{"compound": "monoclinic InGaZnO4 (indium gallium zinc oxide)", "space_group": "#10", "system": "Si_Ga–V_In, Ga and Zn ordered in rows, charge -1, spin 1/2, on the In site with 6 O at a mean 2.19 Å, about C1 symmetry, nucleus: In with 6 O at 2.09 to 2.25 Å, 2.24 Å from the atom with the most spin", "method": "PBEsol on HSE06 geometries", "CQ(¹¹⁵In) [MHz]": 141, "atomic spin population (Voronoi partitioning) [electrons]": -0.005}
{"compound": "bixbyite indium sesquioxide", "space_group": "#206", "system": "H_i–O_i, charge 0, spin 1/2, about C1 symmetry, nucleus: In with 7 O at 2.16 to 2.39 Å and 1 H at 2.43 Å, 2.18 Å from the atom with the most spin", "method": "PBEsol on HSE06 geometries", "remark": "this charge is never the stable one", "CQ(¹¹⁵In) [MHz]": 91.2, "atomic spin population (Voronoi partitioning) [electrons]": -0.001}